DFT results

When ordered Cd0.6Hg0.4S0.8Se0.2 in I-4m2 is calculated with r2SCAN+D3(BJ), the me* is 0.07 m₀.